Q: What does r2SCAN+rVV10 give for the band of the antisymmetric Si-C stretch of CH3 bonded to Si (mixed with the rock of CH3 bonded to Si; one mode per cell) at the reacting site after the step O-H* + SiMe3(NMe2) → O-SiMe3* + HNMe2 on α-cristobalite SiO2(101) surface with 4.9 single silanol groups per nm² (supercell cross-section 1.6 nm²) (remark: the product may have lower forms)?
A: The average bond length for the stretching mode is 1.861 Å and the longitudinal Cartesian force constant between the bonded atoms is 15.1 eV/Å².